Simulation summary

We ran PBE on Ta2AsP (Imm2) (+1% biaxial strain in the (001) plane, other dimensions held) and found that its DOS near EF (about ±0.2 eV) is 0.145 states/eV per atom, its E_strain is 4.746 meV per atom and its half-trace of the in-plane stress tensor (compression negative) is 4.530 GPa.

When TiC (P63/mmc) is calculated with PBEsol, the DOS near EF (about ±0.2 eV) is 0.133 states/eV per atom.

We ran PET-OMat-S (machine-learned potential) on ZrTiNb2N4 (zirconium titanium niobium nitride) (R3m) (+2% (0001) biaxial strain) and found that its volume is 11.2 Å³ per atom.

When Ca2SnPbO6 (calcium tin lead oxide) (P4/mmm) is calculated with MACE-MPA-0 (machine-learned potential), the softest optical mode frequency at q = 0 (negative if unstable) is -167.4 cm-1.